Simulation summary

1. ZrPt2Se3Te3 (space group P31m), on the lattice of TiPt2Se3Te3: r²SCAN+D3(BJ) mean distance to the nearest neighbour 2.606 Å, mean distance from the Zr site to its 3 nearest neighbours 2.603 Å
2. ordered Zr0.5Ti0.5Co (space group Fm-3m, no. 225): BEEF-vdW net moment 0.47 μB/atom
3. C2N2O6S2 (space group C2/c, no. 15): r²SCAN+D3(BJ)-ATM (remark: doubtful) hole mass (harmonic mean over directions) 7.060 m_e
4. Cu2InSn (space group Amm2, no. 38): HSE06 computed band gap 0.00 eV
5. Cr3S4 (space group R-3), at 2 GPa: PBEsol density of states within about 0.4 eV of the Fermi level 0.614 states/eV per atom
6. Ti2Zr2O (space group P4/mmm, no. 123): SevenNet-0 (machine-learned potential) lowest optical phonon at the zone centre (negative if imaginary) 93.93 cm⁻¹
7. TaNb10 (space group C2/m), at 15 GPa: r²SCAN volume 16.7 Å³/atom
8. Li3VS3Te (space group R3m, no. 160): SevenNet-l3i5 (machine-learned potential) bulk modulus 15 GPa
9. TaPt6Pb (space group P4/mmm): LAK density of states within about 0.2 eV of the Fermi level 0.482 states/eV per atom
10. RbGeTe2 (space group I4/mcm): r²SCAN volume 34.9 Å³/atom
11. ordered ZrFe4Si0.5Ge1.5 (space group Amm2, no. 38), spins alternating (100) planes: HISS density of states within about 0.4 eV of the Fermi level 0.315 states/eV per atom, largest spin moment on one atom 3.032 μB, energy relative to the ferromagnetic start 23.28 meV per Fe atom
12. LiBSe2 (space group I-42d, no. 122), -1.5% uniaxial strain along [001]: rSCAN mean electron mass 0.41 m_e
13. WMoRu5Ag (space group Amm2), +2.4% biaxial strain in the (001) plane: r²SCAN volume 14.8 Å³/atom
14. La2TaPt4Si3 (space group P-4m2, no. 115): HSE06 energy of formation -1.13 eV/atom
15. BaIn3 (space group Pm-3m, no. 221): LDA bulk modulus 41 GPa
16. NbZr2SiC4 (space group P3m1, no. 156): PBEsol density of states within about 0.2 eV of the Fermi level 0.380 states/eV per atom
17. A15 Nb3Pt, -3% biaxial strain in the (110) plane: vdW-DF3-opt2 density of states within about 0.2 eV of the Fermi level 1.199 states/eV per atom
18. Sc4RuNi2Zn (space group R-3m): MACE-MPA-0 (machine-learned potential) volume 16.8 Å³/atom
19. TaNbReS6 (space group Cm): r²SCAN+D3(BJ) energy of formation -1.04 eV/atom
20. MgCd5O6 (space group P31m, no. 157): M05-2X computed smallest direct gap 4.494 eV
21. NbSn2S6 (space group C2/m, no. 12), +3% uniaxial strain along [001], other dimensions held: r²SCAN+D3(BJ) density of states within about 0.2 eV of the Fermi level 0.199 states/eV per atom, energy relative to the unstrained cell 3.675 meV/atom, uniaxial stress, positive in tension 1.866 GPa
22. Ta2Mn4FeIr (space group Pm): PBEsol (remark: not the ground state) mean distance from the Mn site to its 14 nearest neighbours 2.723 Å
23. Cs2SrTe2O8 (space group R-3m, no. 166): SevenNet-l3i5 (machine-learned potential) lowest optical phonon at the zone centre (negative if imaginary) -54.35 cm⁻¹
24. PtBiS (space group P2_13, no. 198): HSE06 Poisson's ratio (Hill average) 0.344, longitudinal speed of sound in a polycrystal 3.708 km/s, transverse speed of sound in a polycrystal 1.808 km/s, elastic Debye temperature 219.1 K